First-principles data

HSE06 with spin–orbit coupling gives negative charge carriers (e⁻) in VSbO5 [C2/c] a Seebeck coefficient (1e+18 cm⁻³ doping, 600 K) of -610 μV/K, a Seebeck coefficient (1e+19 cm⁻³ doping, 600 K) of -412 μV/K, a Seebeck coefficient (1e+20 cm⁻³ doping, 600 K) of -221 μV/K and a Seebeck coefficient (1e+21 cm⁻³ doping, 600 K) of -72 μV/K.
r²SCAN+U and HSE06 predicts that MgV2O2F6 [P1] (remark: signs depend on the cell's orientation) has a d31 of -0.1 pC/N, a d32 of 0.9 pC/N, a d33 of -0.2 pC/N, a d34 of -0.8 pC/N, a d35 of 2.6 pC/N and a d36 of -4.3 pC/N.
DFT (r2SCAN) predicts that Sr2Bi2O5 [P21/c] has a formation energy relative to the convex hull of 16 meV/atom, a cohesive energy (E_coh) of 4.60 eV atom⁻¹, a mass per unit volume of 7.24 g/cm3 and an E_form (SOC) of -2.030 eV atom⁻¹. In experiments on Sr2Bi2O5 (phase not stated), the density is 6.628 g/cm³ (from XRD lattice parameters).
DFT (r2SCAN) gives Mg2GaPN4 [Pmn2_1] a mean onsite force constant of the magnesium atoms of 201 N/m, a mean onsite force constant of the gallium atoms of 279 N/m, a mean onsite force constant of the phosphorus atoms of 690 N/m and a mean onsite force constant of the nitrogen atoms of 345 N/m.
DFT (r2SCAN) gives Ag2Ga2SeS3 [C2] (remark: signs depend on the cell's orientation) a lattice-mediated part of the Pockels coefficient r32 of -1.19 pm/V, a lattice-mediated part of the Pockels coefficient r43 of -0.93 pm/V, a lattice-mediated part of the Pockels coefficient r12 of 1.24 pm/V, a lattice-mediated part of the Pockels coefficient r52 of -0.78 pm/V, a lattice-mediated part of the Pockels coefficient r61 of 0.92 pm/V and a lattice-mediated part of the Pockels coefficient r41 of -0.77 pm/V.
r²SCAN+rVV10 predicts that MgWO4 [C2/c] has a root-mean-square displacement of Mg along one axis at 0 K of 0.053 angstrom, a root-mean-square displacement of W along one axis at 0 K of 0.028 angstrom and a root-mean-square displacement of O along one axis at 0 K of 0.056 angstrom.
HSE06 with spin–orbit coupling predicts that negative charge carriers (e⁻) in α-Bi has a peak thermoelectric power factor per relaxation time at 300 K of 15 ×10¹⁰ W/(m K² s), a peak thermoelectric power factor per relaxation time at 600 K of 76 ×10¹⁰ W/(m K² s) and a peak thermoelectric power factor per relaxation time at 900 K of 170 ×10¹⁰ W/(m K² s).
r²SCAN+rVV10 predicts that CaGaAlSe4 [P4/nbm] (T/K = 300) has a frequency at which the normalised accumulated lattice thermal conductivity for 100 nm crystallites reaches 50% of 60 1/cm and a frequency at which the normalised accumulated lattice thermal conductivity for 100 nm crystallites reaches 90% of 192 1/cm.